First-principles data

Crystal; Case; Theory; Remark; Result
surface reaction Al(C2H5)3Cl_ads → Al(C2H5)2Cl_ads + C2H5_ads at the Al/Ru-terminated (110) surface of RuAl; -; harmonic transition-state theory on optB88-vdW//rev-vdW-DF2; "the same calculation in rev-vdW-DF2 missed its lab check on barriers; a bond is so stretched that an adsorbate may be little more than its pieces"; "base-10 logarithm of the forward reaction rate constant in s⁻¹ at 200 °C 9.8; base-10 logarithm of the forward reaction rate constant in s⁻¹ at 300 °C 10.3; base-10 logarithm of the forward reaction rate constant in s⁻¹ at 400 °C 10.7"
amorphous In-Ga-Zn oxide (In:Ga:Zn = 2:1:2); "O atom (bonded to 2 In, 1 Ga and 1 Zn; 3.19 Å from the defect) at an O vacancy holding one H (charge +1; as H on metal; the missing O was bonded to 1 In, 1 Ga and 1 Zn; nearest metals Ga at 1.9 Å, Zn at 2.2 Å, Zn at 2.7 Å, In at 3.0 Å and Ga at 3.7 Å)"; r2SCAN; "such values missed their lab check; a learned potential made the glass"; "¹⁷O quadrupolar coupling constant C_Q -2.34 MHz; EFG tensor asymmetry 0.69"
amorphous In-Ga-Zn-O (In:Ga:Zn = 2:1:3); "O atom (bonded to 1 In, 1 Ga and 1 Zn; 3.76 Å from the defect) at interstitial H (charge +1; as a hydroxyl; nearest metals Zn at 2.4 Å, In at 2.7 Å, In at 2.7 Å, Zn at 2.9 Å and Zn at 3.0 Å)"; r2SCAN; "not checked against measurements; a learned potential made the glass; without the cell's charged background, about 0.2 eV higher per unit of positive charge; with the core hole its sign may differ"; "initial-state O 1s core-level binding energy shift relative to the O average in the defect-free film 0.22 eV; O 1s binding energy shift in the initial-state approximation, relative to the same atom without the defect 0.27 eV"
polar orthorhombic (Pca21) HfO2 with Ba on 6.25% of the cation sites and Nb on 12.5% of the cation sites; stress-free, one quasi-random Hf26Nb4Ba2O64 cell, lowest unconstrained path found for polarization reversal in 32 formula units; r2SCAN; "not checked against measurements; the saddle is unconfirmed"; energy barrier to polarisation reversal, ΔEb 12.3 meV per formula unit
gaseous MoCl(OH); name: chloro(hydroxo)molybdenum; binary-encounter-Bethe (BEB) theory on G0W0 levels//ωB97X-D3(BJ); not checked against measurements; "total cross section for ionization by electron impact at 70 eV 11.5 Å²; total cross section for ionization by electron impact at 100 eV 11.1 Å²; total cross section for ionization by electron impact at 200 eV 8.87 Å²; total cross section for ionization by electron impact at 500 eV 5.24 Å²; total cross section for ionization by electron impact at 1000 eV 3.18 Å²"
reaction Rh(Cp)* + O* → Rh(cyclo[CCHCHCHCH])* + OH* on Rh(100); -; harmonic transition-state theory on rev-vdW-DF2; "this method missed its lab check on barriers; an adsorbate's ring lies on the surface, and has nearly left its metal"; log10 of the reverse rate coefficient in s⁻¹ per surface site at 300 °C, for unit coverages of the reacting species 0.1
bixbyite Sc2O3; vanadium dopant on a Sc site, Wyckoff position 24d, coordinated by 6 O at an average distance of 2.12 Å; r2SCAN; -; "Bader charge on V for defect charge state q = +2 2.37 e; Bader charge on V for defect charge state q = +1 2.19 e; Bader charge on V for defect charge state q = 0 1.93 e; Bader charge on V for defect charge state q = -1 1.56 e"
Sn_6 on clean β-Si3N4(0001); most stable cluster geometry obtained, surface reaction not included; r²SCAN+rVV10; "this method missed its lab check; the surface is metastable, as it has a lower form"; "energy gain per atom on clustering of isolated adatoms (positive if clustering is favorable) 0.49 eV; energy to remove one atom from the cluster as an isolated adatom 0.82 eV; cohesive energy per atom of the adsorbed cluster, including its bonding to the surface, vs. free atoms (positive = bound) 4.49 eV; reaction energy for dissociation into adsorbed fragments of 4 and 2 atoms 0.85 eV; reaction energy for dissociation into adsorbed fragments of 3 and 3 atoms 0.48 eV"